Simulation summary

DD-r²SCAN predicts that the Zn_Ga defect in GaInO4Zn in P2/m (with its cations ordered, net spin 1 μB at charge 0 and 0 μB at charge -1) has a generalised configuration coordinate offset ΔQ between the 0 and -1 charge states of 2.94 amu^½ Å and a largest atomic displacement between the 0 and -1 charge states of 0.16 Å.
LAK on r²SCAN geometries predicts that Ge-doped ZnO (P63mc, 2.08% of Zn sites substituted, 8.8×10²⁰ cm⁻³) (periodic array of neutral dopants, at the undoped r2SCAN lattice, no spin-orbit coupling) (remark: not checked against measurements) has a band velocity at the Fermi surface normalized to the undoped band's (corrected for the dopant array's band folding) of 0.99, a Bloch spectral weight of the unfolded band at the Fermi level E_F of 93 %, a Ge-derived fraction of the band at the Fermi level E_F of 2.6 % and a projected weight of the undoped band on the atom to be replaced, at the Fermi surface of 0.9 %.
r²SCAN with semicore states gives a Ga atom (bonded to 4 O at 1.81 to 1.86 Å) in amorphous In-Ga-Zn oxide (In:Ga:Zn = 1:3:6) (defect-free, quenched sample 1) (remark: such values missed their lab check; a learned potential made the glass) a C_Q (e²qQ/h) of ⁷¹Ga of 16.4 MHz.
LAK + Boltzmann transport with a constant mean free path gives RhSr2 in Fm-3m (r2SCAN structure) (remark: the same calculation in r2SCAN missed its lab check; the lattice has imaginary phonons at 295 K in one or more functionals) an effective carrier density derived from the magnitude of the averaged Hall coefficient at 295 K of 5.46 ×10²² cm⁻³ and a Hall mobility per nanometre of carrier mean free path (T = 295 K) of 0.684 cm² V⁻¹ s⁻¹.
TASK on r²SCAN geometries predicts that Ge-doped GaN (P63mc, 1.39% of N sites substituted, 6.1×10²⁰ cm⁻³) (periodic array of neutral dopants, at the undoped r2SCAN lattice, no spin-orbit coupling) (remark: not checked against measurements) has a germanium character of the conduction band edge of 0.5 % and a conduction band edge spin splitting (minority minus majority) of 0.008 eV.
hybrid DFT (HSE06) predicts that a nearest-neighbor V_Zn–Cu_Zn pair in wurtzite OZn (charge -2, spin 1/2, about Cs symmetry, nucleus: O with 3 Zn at 1.95 to 1.96 Å and 1 Cu at 2.08 Å, 2.08 Å from the atom with the most spin, mean of 2 alike) has a p-orbital spin population in the atom's PAW sphere of 0.032 electrons.
PBEsol ΔSCF on r²SCAN geometries gives Al on Hf's site next to a vacancy of O in monoclinic HfO2 in P21/c (charge -1, on the O site with 4 Hf at 2.14 to 2.25 Å, atom: O with 1 Al at 1.85 Å and 2 Hf at 2.03 to 2.13 Å, 1.9 Å from the defect) (remark: such values missed their lab check) a ΔE_B(O 1s) relative to the same site in the perfect lattice of -0.34 eV and a ΔE_B(O 1s) relative to the perfect-crystal O site average of -0.57 eV.
r²SCAN+rVV10 predicts that a surface Mo atom (bonded to 10 Mo, and to Cl and Hf of the adsorbate; 0.1 Å above the adsorbate-free surface's top heavy atom; one of 4 alike) beside intact adsorbed HfCl4 on bare (110)-oriented molybdenum surface (coverage 0.89 per nm²) has a shortest Mo-Mo bond distance of 2.70 Å, a maximum bond distance r_max(Mo–Mo) of 3.23 Å, a substrate–adsorbate bond distance d(Mo–Cl) of 2.55 Å and a substrate–adsorbate bond distance d(Mo–Hf) of 2.81 Å.
RPBE//rev-vdW-DF2 predicts that CHCOH adsorbed on Ir(211) (remark: the same calculation in rev-vdW-DF2 missed its lab check on binding energies) has a G_ads (harmonic), 10 Pa, 200 °C of -1.63 eV, a G_ads (harmonic), 10 Pa, 300 °C of -1.34 eV and a G_ads (harmonic), 10 Pa, 400 °C of -1.05 eV.
optB88-vdW//rev-vdW-DF2 gives the surface reaction CH2CH(ads) + O(ads) → CH2C(ads) + OH(ads) on Ru(10-15) (remark: the same calculation in rev-vdW-DF2 missed its lab check) an activation energy E_a (reference: reactants adsorbed separately) of 1.26 eV.
PBEsol on HSE06 geometries gives a nearest-neighbor H_i–O_C pair in 4H-CSi (4H polytype, charge 0, spin 1/2, on the quasi-cubic site of C, about C1 symmetry, nucleus: C with 4 Si at 1.88 to 1.89 Å, 4.66 Å from the atom with the most spin) (remark: this charge is never the stable one) a N↑ − N↓ in the atom's Voronoi cell of 0.015 electrons.
r²SCAN+rVV10 gives the reaction Si2H6(g) → Si2H5* + H* (dissociative adsorption) at the two atoms of one dimer (bare Si and bare Si) on clean Si(001)-(2×1) with one subsurface Ge atom just below the reaction site (2.36 nm² cell) a formed Si-Si bond length in the final state (FS) of 2.34 Å and a d(H-Si) of the new bond, product of 1.49 Å.